Zr2Si2TeS [P4mm] by r²SCAN => DOS at EF 0.12 per eV per atom
In3AuPdSc3 [P-6] by r²SCAN => distance between the nearest scandium and palladium atoms 2.78 Å, distance between the nearest scandium and gold atoms 2.86 Å, distance between the nearest palladium and indium atoms 2.92 Å